First-principles data

the bcc-Mo Σ5 (001) twist grain boundary containing Mg (substitutional (Mo replaced), solute loading 2.01 atoms per nm²) was studied in LAK + Landauer transport (remark: the same calculation in r2SCAN missed its lab check on pure metals' clean boundaries; may not be converged), where its specific resistance added to the clean boundary's equals 0.010 fΩ m², its specific resistance equals 1.20 fΩ m², its mean electron reflection probability equals 58.8 % and its Landauer conductance per area equals 0.4920 ×10¹⁵ S/m².